First-principles data

rhombohedral RbCd4AsP2 (R-3m, rhombohedral) by r2SCAN+rVV10 => conduction-band density-of-states effective mass 0.063 m_0, NC (300 K) 4e+17 cm⁻³, CB1–CB2 separation 0.67 eV, hole mass 0.50 m_0, effective hole mass for density of states calculations 1.0 m_0, valence band effective density of states Nv at 300 K 2.6e+19 cm⁻³
Sc2NiPtSb2 (Pm) by r²SCAN => energy separation between the two highest valence bands 0.00 eV
trigonal Fr3Sb5O9 (P31m, trigonal), Sb-121 Mossbauer data by r2SCAN+rVV10 => average isomer shift relative to InSb -1.33 mm/s
La3MgZn4 (R-3m) by r²SCAN => enthalpy of formation -0.3 eV atom⁻¹
CaCu2S2 (P-3m1) by HSE06 => calculated minimum vertical gap between the valence and conduction bands 2.42 eV, calculated band gap with SOC 2.41 eV
EuHfO3Cl (C2/m) by r²SCAN => Eu 5d electron count per atom (filled states) 1.2, Eu 5d-band center vs. VBM (occupied states) -2.42 eV, Eu 4f electron count per atom (filled states) 6.2, Eu 4f-band center vs. VBM (occupied states) -0.92 eV, Hf 5d electron count per atom (filled states) 1.7, Hf 5d-band center vs. VBM (occupied states) -3.14 eV
monoclinic silver gold selenide (AgAuSe) (C2/m, monoclinic) by r²SCAN (remark: metallic, and in good metals electrons carry most of the heat) => B/G 2.25, longitudinal sound velocity 2.34 km s⁻¹, speed of sound (transverse waves) 1.23 km s⁻¹, average sound velocity 1.38 km s⁻¹, ΘD 144 K, minimum lattice thermal conductivity 0.33 W m⁻¹ K⁻¹
tetragonal intermetallic Ca2Ag3Zn4Al (P-4m2, tetragonal) by r²SCAN => average Ca Bader charge 1.42 e, average Ag Bader charge -0.81 e, average Zn Bader charge -0.27 e, average Al Bader charge 0.67 e
Ce3ONSe2 (C2/m) by r²SCAN => valence band effective density of states Nv at 300 K 1.5e+21 cm⁻³, separation of the two highest valence bands in the VBM spin channel 0.00 eV, energy separation between the spin-up and spin-down valence-band maxima 2.05 eV
orthorhombic calcium iridium silicide (CaIrSi) (Pnma, orthorhombic) by r²SCAN => C44 73.5 GPa, C55 57.9 GPa, C66 72.0 GPa
tetragonal cesium copper fluoride (CsCuF4) (I4/mcm, tetragonal) by HSE06 => calculated energy gap 4.2 eV
LiMn2Fe2(PO4)4 (Pm) by r2SCAN+U => mean atoms-in-molecules (AIM) basin volume for Li 3.3 Å^3, mean atoms-in-molecules (AIM) basin volume for Mn 9.2 Å^3, mean atoms-in-molecules (AIM) basin volume for Fe 8.0 Å^3, mean atoms-in-molecules (AIM) basin volume for P 2.8 Å^3, mean atoms-in-molecules (AIM) basin volume for O 14.7 Å^3
triclinic intermetallic Mg5Ag4Zn2 (P-1, triclinic) by r²SCAN => C24 14.9 GPa, C25 -0.2 GPa, C26 -0.3 GPa, C34 -29.1 GPa, C35 0.6 GPa, C36 -0.3 GPa
orthorhombic barium calcium osmium nitride (Ba2CaOsN4) (Pmmn, orthorhombic) by HSE06 => calculated minimum vertical gap between the valence and conduction bands 1.10 eV, calculated band gap with SOC 1.11 eV, calculated lowest direct energy gap with spin–orbit effects 1.18 eV
Cd2ZnCl6 (C2/c) by r2SCAN+rVV10 => calculated energy gap 4.0 eV
K4Zr5O12 (P-3m1) by r²SCAN => mean atoms-in-molecules (AIM) basin volume for K 18.1 Å^3, mean atoms-in-molecules (AIM) basin volume for Zr 10.7 Å^3, mean atoms-in-molecules (AIM) basin volume for O 15.2 Å^3
K3Cu2HgF9 (C2) by r2SCAN+U => magnitude of the Cu spin magnetic moment with spin-orbit coupling 0.79 μ_B
Hf3Fe8Zn (R3m) by r²SCAN => orbital-resolved DOS at EF for Hf 5d (eV⁻¹ per Hf atom) 0.68, orbital-resolved DOS at EF for Fe 3d (eV⁻¹ per Fe atom) 0.67, orbital-resolved DOS at EF for Zn 3d (eV⁻¹ per Zn atom) 0.035
tetragonal intermetallic AgGaAl5 (P4/mmm, tetragonal) by r²SCAN => Ag 4d electron count per atom (filled states) 9.7, band center ε_4d − EF of occupied Ag states -6.09 eV, Ga 4s electron count per atom (filled states) 1.2, band center ε_4s − EF of occupied Ga states -5.81 eV, Ga 4p electron count per atom (filled states) 2.1, band center ε_4p − EF of occupied Ga states -4.46 eV
triclinic CaMgP2O7 (calcium magnesium diphosphate) (P-1, triclinic) by r²SCAN => P 3p electron count per atom (filled states) 1.1, P 3p-band center vs. VBM (occupied states) -5.26 eV, O 2p electron count per atom (filled states) 5.1, O 2p-band center vs. VBM (occupied states) -2.86 eV
In8Sn (I4/mmm) by r²SCAN => real part of the dielectric function at 633 nm -40, ε2 at 633 nm 18
tetragonal intermetallic Ti2AuGa (P4/mmm, tetragonal) by r²SCAN => N(EF) including spin-orbit coupling 0.50 per eV per atom
ZnScInF6 (P312) by r²SCAN => energy separation between the two highest valence bands 2.26 eV
trigonal actinium nickel rhodium oxide (AcNiRhO6) (P312, trigonal) by r2SCAN+U shifted to the HSE06 gap => refractive index for 589 nm light polarised normal to the c axis 3.45, refractive index nc at 589 nm 4.18